Calculated properties

Formula, Method, Spin moment at the Re site [Bohr magnetons]
cubic pyrochlore Cd₂O₇Re₂, PBE0, 0.97